Calculated properties

tetragonal Al8Mg (space group I4/mmm, No. 139) by r2SCAN+rVV10 -> particle elongation (Gibbs–Wulff construction) 1.06, flatness of the equilibrium crystal habit 1, surface area fraction of the dominant form on the equilibrium crystal shape 48 %, weighted surface energy γ̄ (Wulff shape) 1.076 J m⁻², energy of formation for a particle 5 nanometres in size 0.159 eV atom⁻¹, equilibrium morphology sphericity 0.95
MAX-phase GaNV2 by r2SCAN+rVV10 -> ΔEf -0.90 eV atom⁻¹
tetragonal Al4CoFe3 (space group P4/mmm, No. 123), spin polarization neglected by DFT-r2SCAN -> mean atomic volume 11.4 Å³ per atom
tetragonal B2BeIr5Mg2 (space group P4/mbm, No. 127) by DFT-r2SCAN -> crystal density 14.16 g/cm³, ΔE vs. competing phases -41 meV per atom, cohesive energy (E_coh) 6.07 eV atom⁻¹, D(EF) 0.35 per eV per atom
tetragonal Cu3GeS4 (001) (space group I-42m, No. 121) by DFT-r2SCAN -> work function φ 5.66 eV
orthorhombic GaLa6Si2 (110) (space group Immm, No. 71) by r2SCAN+rVV10 -> surface energy 1.01 J m⁻²
cubic ordered ZnTe0.75Se0.25 (space group P-43m, No. 215), Al_i by the study of a defect in DD-RSH-CAM (with r2SCAN+rVV10's lattice and size correction) -> deepest defect level from the nearest band edge (DD-RSH-CAM) 0.91 eV
HfNi3P2 (space group C2/m) by DFT-r2SCAN -> ΔEf -0.85 eV atom⁻¹
rhombohedral Co3Ga2Mn3 (space group R3m, No. 160) by DFT-r2SCAN -> ΔEf -0.25 eV atom⁻¹
orthorhombic ordered MgTe0.25Se0.5S0.25 (space group Pmn21, No. 31), ion: Mn2+, site: Mg by r2SCAN+U, scaled to measurement -> Eem(Mn²⁺) from r²SCAN+U 2.32 eV
monoclinic GeO5Sc2 (space group C2/c, No. 15), Cu_Sc by the study of a defect (r2SCAN, against HSE06's band edges) -> defect formation energy at mid-gap under the most favorable growth conditions 0.66 eV
orthorhombic Ca3LaMn2O8 (space group Amm2, No. 38) by DFT-r2SCAN (remark: the magnetic order is undecided) -> maximum local magnetic moment 2.92 μ_B, μ0M 0.48 T, modulus of the electron spin polarization P(EF) 100 %, energetic preference for ferromagnetism over the lowest-lying alternative ordering 1 meV per magnetic atom
monoclinic GeK2Se4 (space group P21/c, No. 14) by DD-r2SCANH with spin-orbit coupling -> difference between the lowest direct and fundamental band gaps (E_dir − Eg) in DD-r2SCANH 0.06 eV
orthorhombic AlN2Y (space group Pmc21, No. 26) by HSE06 with spin-orbit coupling where it matters, over all directions -> me* 0.33 m_e
orthorhombic Cu2SnTe4Tl2 (space group Fmm2, No. 42) by DFT-HSE06 -> magnetization M 0.00 μB/atom
monoclinic MoS8Ta3 (space group Cm, No. 8) by r2SCAN+rVV10 -> maximum local magnetic moment 0.32 μ_B, μ0M 0.00 T, modulus of the electron spin polarization P(EF) 0.00 %, energetic preference for ferromagnetism over the lowest-lying alternative ordering -33 meV per magnetic atom
rhombohedral Al2MgS4 (space group R-3m, No. 166) by the study of doping limits (r2SCAN+rVV10, against HSE06's band edges) -> n-type pinning energy below the CBM 0.667 eV, Fermi-level limit for hole doping, measured upward from the top of the valence band 1.08 eV
monoclinic BeHg2Te3 (space group Cc, No. 9) by the study of doping limits (r2SCAN+rVV10, against HSE06's band edges) -> Fermi-level limit for hole doping, measured upward from the top of the valence band -0.42 eV, n-type pinning energy below the CBM 0.32 eV
orthorhombic AgRbS3Zr (space group Cmcm, No. 63) by DFT-r2SCAN -> crystal density 4.35 g/cm³, ΔE vs. competing phases 37 meV per atom, cohesive energy (E_coh) 4.38 eV atom⁻¹
PmI3 (space group P63/mmc) by r2SCAN+rVV10 -> mean atomic volume 49.5 Å³ per atom
tetragonal GaNb5Sn2 (space group I4/mcm, No. 140) by DFT-r2SCAN (remark: −2.05 eV and −2.34 eV on other faces) -> r²SCAN adsorption energy of F -2.459 eV
monoclinic C3Cr2Nb2 (space group C2/m, No. 12) by DFT-r2SCAN -> calculated electronic band gap 0.00 eV
tetragonal Rh3Ti4 (110) (space group I4/mmm, No. 139) by DFT-r2SCAN -> surface energy 1.86 J m⁻²
triclinic MoO48Pb15Zr16 (space group P1, No. 1) by DFT-r2SCAN -> crystal density 7.84 g/cm³, ΔE vs. competing phases 89 meV per atom, cohesive energy (E_coh) 6.12 eV atom⁻¹